Within DFT-r2SCAN, the (100) surface of ZrTi2In5 (I4/mmm) (4.3 Å film) is found to have a mean distance to the nearest neighbour of 2.858 Å, a distance between the film's outermost nuclei of 3.348 Å and a shortest distance between two atoms of 2.777 Å.
Within DFT-r2SCAN, the (0001) Ba3Sr3Ca surface (P6_3/m) (film 13.7 angstroms in thickness) is found to have a mean distance to the nearest neighbour of 4.192 Å, a distance between the film's outermost nuclei of 10.75 Å and a shortest distance between two atoms of 4.091 Å.
Within DFT-r2SCAN, the (10-11) Li2CaAg2P2 surface (R-3m) (film 3.6 angstroms in thickness) is found to have a mean distance to the nearest neighbour of 2.453 Å, a distance between the film's outermost nuclei of 4.052 Å and a shortest distance between two atoms of 2.321 Å.
Within DFT-r2SCAN, the (101) SrRhGa surface (P4/nmm) (film 3.7 angstroms in thickness) is found to have a mean distance to the nearest neighbour of 2.625 Å, a distance between the film's outermost nuclei of 3.113 Å and a shortest distance between two atoms of 2.424 Å.
the (110) WPt3Cu2 surface (P4/mmm) (film 5.9 angstroms in thickness) was studied in DFT-r2SCAN, where its mean distance to the nearest neighbour equals 2.631 Å, its distance between the film's outermost nuclei equals 4.034 Å and its shortest distance between two atoms equals 2.600 Å.
Within DFT-PBEsol, a (11-20)-oriented slab of PbSnTe2 (≈9-Å-thick layer, film plane {110} in the underlying cubic frame, outermost Te exchanged for S) is found to have a mean distance to the nearest neighbour of 2.730 Å, a height between the outermost atoms of 6.333 Å and a distance from a replaced site to the nearest atom of the rest of the film of 2.562 Å.
Within DFT-r2SCAN, the (101) YSc4Pd5 surface (P4/mmm) (film 9.8 angstroms in thickness) is found to have a mean distance to the nearest neighbour of 2.742 Å, a distance between the film's outermost nuclei of 8.737 Å and a shortest distance between two atoms of 2.652 Å.
The (11-20) surface of CaTaN2 (R-3m) (9.4 Å film) was studied in DFT-r2SCAN, where its mean distance to the nearest neighbour equals 2.127 Å, its distance between the film's outermost nuclei equals 8.416 Å and its shortest distance between two atoms equals 1.999 Å.
the (11-20) Ra2AsI surface (R-3m) (film 4.9 angstroms in thickness) was studied in DFT-HSE06, where its mean distance to the nearest neighbour equals 3.240 Å, its distance between the film's outermost nuclei equals 2.648 Å and its shortest distance between two atoms equals 3.128 Å.
Within DFT-HSE06, the (001) IrSbTe surface (P2_13) (film 12.8 angstroms in thickness) is found to have a mean distance to the nearest neighbour of 2.591 Å, a distance between the film's outermost nuclei of 11.18 Å and a shortest distance between two atoms of 2.512 Å.
The (110) surface of Ta2W3 (P4/mmm) (9.0 Å film) was studied in DFT-r2SCAN, where its mean distance to the nearest neighbour equals 2.717 Å, its distance between the film's outermost nuclei equals 6.769 Å and its shortest distance between two atoms equals 2.651 Å.
the (11-20) Zr2NiAsP surface (P6_3/mmc) (film 5.7 angstroms in thickness) was studied in DFT-r2SCAN, where its mean distance to the nearest neighbour equals 2.458 Å, its distance between the film's outermost nuclei equals 4.258 Å and its shortest distance between two atoms equals 2.175 Å.
the (010) CeCoC2 surface (Cc) (film 7.8 angstroms in thickness) was studied in DFT-r2SCAN, where its mean distance to the nearest neighbour equals 1.795 Å, its distance between the film's outermost nuclei equals 6.439 Å and its shortest distance between two atoms equals 1.351 Å.
Within DFT-r2SCAN, the (001) surface plane of wilkmanite (Ni3Se4) (C2/m) (film 10.5 angstroms in thickness) is found to have a mean distance to the nearest neighbour of 2.314 Å, a distance between the film's outermost nuclei of 9.918 Å and a shortest distance between two atoms of 2.250 Å.
Within DFT-HSE06, the (100) NaAuO2 surface (Cmcm) (film 5.4 angstroms in thickness) is found to have a mean distance to the nearest neighbour of 2.066 Å, a distance between the film's outermost nuclei of 3.676 Å and a shortest distance between two atoms of 1.982 Å.
the (010) orthorhombic-I ZrO2 surface (Pbca) (film 10.0 angstroms in thickness) was studied in DFT-HSE06, where its mean distance to the nearest neighbour equals 2.055 Å, its distance between the film's outermost nuclei equals 9.261 Å and its shortest distance between two atoms equals 1.966 Å.
Within DFT-HSE06, the (010) GeSe surface (Imm2) (film 15.8 angstroms in thickness) is found to have a mean distance to the nearest neighbour of 2.538 Å, a distance between the film's outermost nuclei of 14.02 Å and a shortest distance between two atoms of 2.502 Å.
A two-dimensional (2D) nanosheet of MoSSe (Pmma) (layer count 1) was studied in HSE06+D3, where its mean distance to the nearest neighbour equals 2.422 Å, its height between the outermost atoms equals 3.344 Å, its lattice constant a equals 3.201 Å and its lattice constant b equals 5.538 Å.
Within DFT-HSE06, the (11-20) surface of MgHgZn2Te4 (P3m1) (6.6 Å film) is found to have a mean distance to the nearest neighbour of 2.654 Å, a distance between the film's outermost nuclei of 4.992 Å and a shortest distance between two atoms of 2.583 Å.
the (110) Cs2Te3 surface (Cmc2_1) (film 13.7 angstroms in thickness) was studied in DFT-r2SCAN, where its mean distance to the nearest neighbour equals 3.199 Å, its distance between the film's outermost nuclei equals 13.11 Å and its shortest distance between two atoms equals 2.763 Å.
Within DFT-r2SCAN, the (100) alpha-TiAu surface (film 5.0 angstroms in thickness) is found to have a mean distance to the nearest neighbour of 2.690 Å, a distance between the film's outermost nuclei of 3.371 Å and a shortest distance between two atoms of 2.666 Å.
The (0001) surface of EuCd2Sb2 (P-3m1) (22.3 Å film) was studied in DFT-PBEsol, where its mean distance to the nearest neighbour equals 2.906 Å, its distance between the film's outermost nuclei equals 19.62 Å and its shortest distance between two atoms equals 2.748 Å.
the (10-10) Y4Ag2ZnAl surface (R-3m) (film 7.3 angstroms in thickness) was studied in DFT-r2SCAN, where its mean distance to the nearest neighbour equals 2.995 Å, its distance between the film's outermost nuclei equals 5.876 Å and its shortest distance between two atoms equals 2.858 Å.
Within DFT-r2SCAN, the (101) Zr4CoGa surface (P4/mcc) (film 4.1 angstroms in thickness) is found to have a mean distance to the nearest neighbour of 2.536 Å, a distance between the film's outermost nuclei of 2.680 Å and a shortest distance between two atoms of 2.318 Å.
Within DFT-r2SCAN, the (110) TiRh8 surface (I4/mmm) (film 17.1 angstroms in thickness) is found to have a mean distance to the nearest neighbour of 2.650 Å, a distance between the film's outermost nuclei of 15.07 Å and a shortest distance between two atoms of 2.613 Å.
A (100)-oriented slab of TaGeSb (~7 Å thick, indexed on the ordered crystal's axes, outermost Ta replaced by Nb) was studied in DFT-PBEsol, where its mean distance to the nearest neighbour equals 2.701 Å, its height between the outermost atoms equals 5.584 Å and its distance from a replaced site to the nearest atom of the rest of the film equals 2.605 Å.
the (11-20) Ta3MoGa2C2 surface (P3m1) (film 7.7 angstroms in thickness) was studied in DFT-r2SCAN, where its mean distance to the nearest neighbour equals 2.244 Å, its distance between the film's outermost nuclei equals 6.327 Å and its shortest distance between two atoms equals 1.998 Å.
the (001) NbW surface (P4/nmm) (film 12.9 angstroms in thickness) was studied in DFT-r2SCAN, where its mean distance to the nearest neighbour equals 2.762 Å, its distance between the film's outermost nuclei equals 11.15 Å and its shortest distance between two atoms equals 2.739 Å.
Within DFT-HSE06, the (100) surface of LaS2 (Pnma) (8.0 Å film) is found to have a mean distance to the nearest neighbour of 2.606 Å, a distance between the film's outermost nuclei of 6.500 Å and a shortest distance between two atoms of 2.047 Å.
The (110) surface of Nb8In (I4/mmm) (20.8 Å film) was studied in DFT-r2SCAN, where its mean distance to the nearest neighbour equals 2.812 Å, its distance between the film's outermost nuclei equals 18.71 Å and its shortest distance between two atoms equals 2.742 Å.
Within r2SCAN+rVV10, a two-dimensional (2D) nanosheet of MnNiSTe (R3m) (layer count 1) (remark: doubtful) is found to have a mean distance to the nearest neighbour of 2.327 Å, a height between the outermost atoms of 3.259 Å and a lattice constant a of 3.882 Å.
Within DFT-PBEsol, a (100)-oriented slab of Mn2Ga5 (~9 Å thick, outermost Ga replaced by In) is found to have a mean distance to the nearest neighbour of 2.532 Å, a height between the outermost atoms of 8.326 Å and a distance from a replaced site to the nearest atom of the rest of the film of 2.786 Å.